Simulation summary

## sodium scandium sulfide (NaScS2) in P-3m1, trigonal
TASK results
electron effective mass: 1.04 m0

## SrGeF6 (strontium hexafluorogermanate) in Fm-3m, cubic
DFT (PBEsol) results
electron effective mass: 0.67 m0

## lead zinc telluride (Pb6ZnTe7) in I4/mmm, tetragonal
DFT (PBEsol) results
electron effective mass: 0.12 m0

## barium strontium silicide (BaSrSi) in F-43m, cubic
DFT (r2SCAN) results
electron effective mass: 1.14 m0

## sodium scandium niobium oxide (NaSc2NbO6) in R3, rhombohedral
EV93 results
electron effective mass: 2.78 m0

## ordered Sc0.5In0.5N in Pmmm, orthorhombic
DFT (r2SCAN) results
remark: doubtful
electron effective mass: 0.36 m0

## NaCa2InBr6 in R3
r2SCAN+rVV10 results
electron effective mass: 0.81 m0

## BeZnSnSiAs4 in I-4, tetragonal
DFT (PBEsol) results
electron effective mass: 0.27 m0

## Sr2BN2H in R-3m
HLE17 results
remark: doubtful
electron effective mass: 2.78 m0

## Ba2Pd2TeSe in C2/m
hybrid DFT (HSE06) results
electron effective mass: 0.11 m0

## Cs3RbAu2AsP in Pm, monoclinic
OFR2 results
electron effective mass: 0.40 m0

## MgTiAuLi in F-43m
DFT (r2SCAN) results
electron effective mass: 0.94 m0

## CsKLi4LaAcAs4 in Cm, monoclinic
TASK results
remark: doubtful
electron effective mass: 0.58 m0

## ZnSiS3 in R-3, rhombohedral
DFT (LDA) results
remark: doubtful: it relaxed to a cell whose proportions differ from the given one's by over 8%
electron effective mass: 0.44 m0

## ZnAlPS in R3m, rhombohedral
DFT (r2SCAN) results
electron effective mass: 0.37 m0

## CsTlCaBrI3 in Imm2
DFT (PBEsol) results
electron effective mass: 0.80 m0

## MgZn4Se3Te2 in R3m, rhombohedral
DFT (LDA) results
electron effective mass: 0.08 m0

## Li2ZnI4 (lithium tetraiodozincate) in Cmmm, orthorhombic
r2SCAN+D3(BJ) results
electron effective mass: 0.42 m0

## LuZn2SbSO5 in P1, triclinic
HLE17 results
electron effective mass: 0.37 m0

## Sr2ScIn3O8 in Cm
DFT (PBEsol) results
electron effective mass: 0.33 m0

## rubidium sodium hydride (RbNa2H3) in Immm, orthorhombic
LMBJ results
electron effective mass: 0.82 m0

## MgZn5S2Te4 in Cm, monoclinic
PBEsol+U results
electron effective mass: 0.12 m0

## cesium lithium cadmium sulfide (CsLiCdS2) in I-4m2, tetragonal
TM results
electron effective mass: 0.27 m0

## SrSiAs2 in I-42d
GLLB-SC results
electron effective mass: 0.41 m0